First-principles data

Compound  Case  Theory  Remark  Initial-state Zn 1s binding-energy shift (relative to its element's mean in the defect-free film) [eV]  Initial-state Zn 1s binding-energy shift (relative to the same atom without the defect) [eV]
underdense amorphous InGaZnO₄ of density 5.24 g/cm³  Zn atom (bonded to 4 O; 3.89 Å from the defect) at interstitial H (charge -1; as a hydroxyl; nearest metals Zn at 2.5 Å, Ga at 2.7 Å, In at 2.9 Å, Ga at 3.3 Å and Ga at 3.6 Å)  r2SCAN meta-GGA  not checked against measurements; a learned potential made the glass; metals trap two of the electrons, and in HSE06 such forms are almost never as stable as charge +1; includes a lasting rearrangement of the glass; without the cell's charged background, about 0.2 eV higher per unit of positive charge; with the core hole its sign may differ  -0.03  0.04